Simulation summary

- clean Si(111)-2×2 with adatoms, band of the symmetric Si-H stretch of SiH2 bonded to C and Si (one mode per cell) at the reacting site after the step SiH3CH3(g) → SiH2CH3* + H* (at an adatom and the nearest rest atom (bare Si and bare Si)), A_cell = 1.5 nm²: PBEsol (remark: the product may have lower forms) harmonic frequency 2109 cm-1
- low quartz (silica), germanium incorporated on the silicon sublattice complexed with the hydrogen interstitial, charge -1, C1 symmetry, local vibrational mode: the highest of 2, mainly a stretch of O-H: HSE06 at r²SCAN's lattice (remark: the structure may be metastable in r2SCAN; rough, as the stretch pulls hard on its neighbours) harmonic vibrational frequency 3386 cm-1